Calculated properties

Sr4CaS5 in I4/mmm, holes; r²SCAN + spin-orbit coupling; S (600 K, doping 1e+18 cm⁻³) 655 μV/K; S (600 K, doping 1e+19 cm⁻³) 457 μV/K; S (600 K, doping 1e+20 cm⁻³) 266 μV/K; S (600 K, doping 1e+21 cm⁻³) 113 μV/K
Ca4DyO(BO3)3 in Cm; r2SCAN; specific heat c_v at 298 K 0.598 J/g·K
Zn2SeS in P-4m2, holes; HSE06 + spin-orbit coupling; maximum PF/τ at 300 K with a Seebeck coefficient of at least 100 μV/K in magnitude 8.1 ×10¹⁰ W/(m K² s)
rubidium disulfide in Immm, at 300 K; r²SCAN+rVV10; median heat-carrier speed in the most thermally conductive direction 1.6 km/s; median phonon scattering time for heat-carrying modes in the direction of best heat conduction 15 ps
Y4Te2SeS4 in C2/m, electrons; HSE06 + spin-orbit coupling; S (600 K, doping 1e+18 cm⁻³) -691 μV/K; S (600 K, doping 1e+19 cm⁻³) -493 μV/K; S (600 K, doping 1e+20 cm⁻³) -298 μV/K; S (600 K, doping 1e+21 cm⁻³) -109 μV/K
Sr2ScGaS5 in Cmc21; r2SCAN; ε_∞ 5.37; ε_ion 8.13; refractive index (RI) 2.32; optical anisotropy Δn 0.109; sub-bandgap reflectance 0.158; electronic polarizability 29.2 Å³ per formula unit
HfP2S6 in P42/m, at 300 K; r2SCAN; third-order force as a percentage of the second-order force for classical thermal displacements 15; percentage of the inverse lifetime of heat-carrying phonons due to four-phonon collisions 10; percent of lattice heat conduction due to interband phonon tunneling 10
BaYCuS3 in Cmcm; r2SCAN; dimensionless Fröhlich coupling strength for electrons 1.62; e⁻ polaron binding energy 52 meV; electron polaron effective mass 0.83 mₑ; Frohlich coupling strength for holes 1.97; hole polaron binding energy 62 meV; polaron-renormalized hole effective mass 1.3 mₑ
SrCaO2 in P4/mmm, holes; r²SCAN + spin-orbit coupling; S (600 K, doping 1e+18 cm⁻³) 829 μV/K; S (600 K, doping 1e+19 cm⁻³) 631 μV/K; S (600 K, doping 1e+20 cm⁻³) 434 μV/K; S (600 K, doping 1e+21 cm⁻³) 249 μV/K
infinite-layer LaNiO2; r2SCAN; heat of formation -2.45 eV atom⁻¹
M'-thulium tantalate; r2SCAN; average LO phonon energy 70 meV
SrGeSe2 in C2/c; r²SCAN+rVV10; phonon free energy at 50 K 21 meV atom⁻¹; phonon free energy at 100 K 14 meV atom⁻¹; phonon free energy at 200 K -13 meV atom⁻¹; phonon free energy at 298 K -52 meV atom⁻¹; phonon free energy at 600 K -215 meV atom⁻¹; phonon free energy at 1000 K -491 meV atom⁻¹
BiTa3O9 in P21/m, holes; r²SCAN + spin-orbit coupling; S (900 K, doping 1e+18 cm⁻³) 766 μV/K; S (900 K, doping 1e+19 cm⁻³) 567 μV/K; S (900 K, doping 1e+20 cm⁻³) 369 μV/K; S (900 K, doping 1e+21 cm⁻³) 172 μV/K
Ba3Al2P4 in C2/c, electrons; HSE06 + spin-orbit coupling; S (300 K, doping 1e+18 cm⁻³) -551 μV/K; S (300 K, doping 1e+19 cm⁻³) -354 μV/K; S (300 K, doping 1e+20 cm⁻³) -170 μV/K; S (300 K, doping 1e+21 cm⁻³) -53 μV/K
bismuth oxytelluride in I4/mmm; r2SCAN; mean phonon frequency ⟨ω⟩ for Bi atoms 82 cm-1; mean phonon frequency ⟨ω⟩ for O atoms 330 cm-1; mean phonon frequency ⟨ω⟩ for Te atoms 77 cm-1
BiGaTeO6 in P312; r2SCAN; maximum Pockels coefficient r_max 1.96 pm/V; max. electro-optic FOM (n³r) 19.7 pm/V; largest n³r divided by the dielectric constant along the field 0.91 pm/V